DFT results

Compound & Space group & Case & Functional & Median energy of optical excitations [eV] \\
\hline
FrNa2LiCu2P2 & C2/m & at 3 GPa & DFT (PBEsol) & 2.736 \\
tetragonal In$_2$GeF$_4$ & I4/mmm & - & rev-vdW-DF2 & 3.726 \\